Calculated properties

When Cd4SeTe3 in R3m is calculated with AM05, the energy difference ΔE with respect to the Pm phase is 2.54 meV/atom. When tetragonal barium titanate in P4mm, no. 99 is calculated with rigid-ion Morse (force field), the energy difference ΔE with respect to the Pm phase is 0.00 meV/atom. When ordered Mg₀.₅Zn₀.₅O in R-3m, no. 166 is calculated with rigid-ion Morse (force field), the energy difference ΔE with respect to the Pm phase is -95.69 meV/atom. When ordered Cd₀.₅Zn₀.₅S in P-4m2, no. 115 is calculated with TPSS (remark: doubtful: it includes the strain energy of another functional's geometry), the energy difference ΔE with respect to the Pm phase is -10.89 meV/atom. When wurtzite germanium carbide is calculated with DFT (PBE), the energy difference ΔE with respect to the Pm phase is -340.1 meV/atom.